Simulation summary

Within DFT-HSE06, S on N's site next to a vacancy of Ga in wurtzite GaN [P63mc] (charge 0, spin 1, about C1 symmetry) is found to have a net spin on all the Ga atoms of -0.01 electrons, a net spin on all the N atoms of 1.96 electrons and a net spin on all the S atoms of 0.06 electrons.